DFT results

Crystal  Case  Method  Remark  Calculated zone-centre energy gap of the cell at the reaction's saddle point [eV]
amorphous SiOCN network in which 11% of the atoms are hydrogen (simulation cell Si₄₀O₄₀N₁₈C₁₀H₁₄)  reaction Si-C + HCl → Si-Cl + H-C of one molecule with one Si-C bond, for cleavage of one typical Si–C bond of length 2.02 Å, Si center bound to 2 O and 2 C, departing C bound to 4 Si, angles at C of 100°, 110° and 122° to the bond  PBE0-D3(BJ) on r²SCAN+rVV10 geometries  the glass is a bond-switching model; the highest of 2 saddles  4.66
PSG with a cation fraction P/(P + Si) of 1/9 (model Si₃₂P₄O₇₄)  reaction P-O + CH3OH → P-OCH3 + H-O of one molecule with one P-O bond, one reaction site chosen for a low transition state: 1.58 Å bond, attacked P 4-fold coordinated by O, leaving O linked to 1 P and 1 Si at 137° from the bond  PBE0-D3(BJ) on r²SCAN+rVV10 geometries  the glass is a bond-switching model; the highest of 2 saddles; the H passes by way of another atom; a higher saddle may lie on the way  7.26